DFT results

| crystal | symmetry | case | theory | result |
|---|---|---|---|---|
| KLiCrO<sub>4</sub> | No. 82 | +1% (001) biaxial strain | vdW-DF-C09 | theoretical direct band gap 3.265 eV |
| WNi7 | I4/mmm | - | PBEsol | density of electronic states g(E) within roughly 0.2 eV on either side of the Fermi level 1.024 states/eV per atom |
| NiZn2Cu4 | R3m | - | LDA | density of electronic states g(E) within roughly 0.2 eV on either side of the Fermi level 0.438 states/eV per atom |
| C<sub>4</sub>H<sub>8</sub>N<sub>10</sub>O<sub>8</sub> | No. 2 | - | ωB97X | theoretical bandgap energy 8.58 eV |